First-principles data

Q: What does GGA-PBEsol give for CuGaSn [F-43m]?
A: The bulk elastic modulus is 80 GPa.

Q: What does GGA-PBEsol give for IrNb₂Zn [P4/mmm]?
A: The bulk elastic modulus is 199 GPa.

Task: estimate the PET-OMat-S (machine-learned potential) result for Hg3Zn5S8 [P3m1].
Answer: bulk elastic modulus 59 GPa

Task: estimate the SevenNet-0 (machine-learned potential) result for CuSnZr [P-6m2].
Answer: bulk elastic modulus 113 GPa